Computed values

rhombohedral ordered Sc₀.₅Al₀.₅N (R3̄m, #166), neutral Sc vacancy, 28-atom cell, μ_i = μ_i(pure element)
functional: MACE-MPA-0 (machine-learned potential)
formation energy: 6.66 eV

rhombohedral Y₂Sc₄O₉ (R3, #146), neutral Sc vacancy (5-fold site), 60-atom cell, μ_i = μ_i(pure element)
functional: r²SCAN+D3(BJ)
remark: doubtful: it includes the strain energy of another functional's geometry
formation energy: 12.32 eV

tetragonal MnCaSi (P4/nmm, #129), neutral Si vacancy, 24-atom cell, μ_i = μ_i(pure element)
functional: PBEsol
formation energy: 3.21 eV

cubic AlRu₂Nb (Fm3̄m, #225), neutral Ru vacancy, 32-atom cell, μ_i = μ_i(pure element)
functional: PBE
formation energy: 2.52 eV

monoclinic ordered In₀.₄Ga₀.₆P₀.₄As₀.₆ (Cm, #8), neutral antisite P on the Ga sublattice (next to 1 As and 3 P), 30-atom cell, μ_i = μ_i(pure element)
functional: PBEsol
remark: doubtful
formation energy: 2.25 eV

monoclinic ordered GaAs₀.₈Sb₀.₂ (Cm, #8), neutral As vacancy (site 4 of 4), 30-atom cell, μ_i = μ_i(pure element)
functional: PET-OMAD-S (machine-learned potential)
formation energy: 2.80 eV

tetragonal ordered Ge₀.₅Si₀.₅O₂ (P4̄2₁m, #113), neutral antisite Si on the Ge sublattice, 24-atom cell, μ_i = μ_i(pure element)
functional: vdW-DF-C09
remark: doubtful: it includes the strain energy of another functional's geometry
formation energy: -3.46 eV

monoclinic ordered In₀.₄Ga₀.₆N (C2, #5), neutral N vacancy (site 1 of 3), 30-atom cell, μ_i = μ_i(pure element)
functional: PBE+D3(BJ)
remark: doubtful: it includes the strain energy of another functional's geometry
formation energy: 2.80 eV